Calculated properties

clean Si0.5Ge0.5(100)-p(2×2) with buckled dimers, etch step CH3Cl(g) → CH3 (on 1 Ge) + Cl (on 1 Si) (CH3Cl breaking its C-Cl bond), 1.22 nm² cell | rev-vdW-DF2//r2SCAN+rVV10 (remark: not checked against measurements; one random arrangement of the alloy) | energy of adsorption before reaction (negative = favourable) -0.53 eV | energy of reaction (infinitely separated reactants to product) -2.44 eV